Computed values

r²SCAN run on Y2Ru2O7 (#227) finished: average second-order on-site IFC of Y atoms = 194 N/m, average second-order on-site IFC of Ru atoms = 447 N/m, average second-order on-site IFC of O atoms = 202 N/m
r2SCAN+rVV10 run on Ag2HgSiSe3S (#8) finished: average second-order on-site IFC of Ag atoms = 53 N/m, average second-order on-site IFC of Hg atoms = 63 N/m, average second-order on-site IFC of Si atoms = 239 N/m, average second-order on-site IFC of Se atoms = 130 N/m, average second-order on-site IFC of S atoms = 148 N/m
r²SCAN run on Na2PtC2 (#164) finished: average second-order on-site IFC of Na atoms = 38 N/m, average second-order on-site IFC of Pt atoms = 238 N/m, average second-order on-site IFC of C atoms = 519 N/m
r2SCAN+U run on NiTi2O2(PO4)2 (#14) finished: average second-order on-site IFC of Ni atoms = 205 N/m, average second-order on-site IFC of Ti atoms = 426 N/m, average second-order on-site IFC of P atoms = 994 N/m, average second-order on-site IFC of O atoms = 333 N/m
r2SCAN+rVV10 run on HgAsP (P3m1) finished: average second-order on-site IFC of Hg atoms = 10 N/m, average second-order on-site IFC of As atoms = 174 N/m, average second-order on-site IFC of P atoms = 170 N/m
r²SCAN run on BaCaGe (#129) finished: average second-order on-site IFC of Ba atoms = 41 N/m, average second-order on-site IFC of Ca atoms = 71 N/m, average second-order on-site IFC of Ge atoms = 60 N/m
r2SCAN+U run on Ta2VO6 (#136) finished: average second-order on-site IFC of Ta atoms = 433 N/m, average second-order on-site IFC of V atoms = 217 N/m, average second-order on-site IFC of O atoms = 224 N/m
r2SCAN+rVV10 run on AsS2 (P-1) finished: average second-order on-site IFC of As atoms = 148 N/m, average second-order on-site IFC of S atoms = 133 N/m
r²SCAN run on alpha-TeO2 (P41212) finished: average second-order on-site IFC of Te atoms = 393 N/m, average second-order on-site IFC of O atoms = 188 N/m
r²SCAN run on ZnTi(BO3)2 (#14) finished: average second-order on-site IFC of Zn atoms = 117 N/m, average second-order on-site IFC of Ti atoms = 339 N/m, average second-order on-site IFC of B atoms = 589 N/m, average second-order on-site IFC of O atoms = 331 N/m
r²SCAN run on SrNbF6 (R-3m) finished: average second-order on-site IFC of Sr atoms = 127 N/m, average second-order on-site IFC of Nb atoms = 549 N/m, average second-order on-site IFC of F atoms = 96 N/m
r2SCAN+rVV10 run on RbPSeS2 (#71) finished: average second-order on-site IFC of Rb atoms = 26 N/m, average second-order on-site IFC of P atoms = 354 N/m, average second-order on-site IFC of Se atoms = 131 N/m, average second-order on-site IFC of S atoms = 146 N/m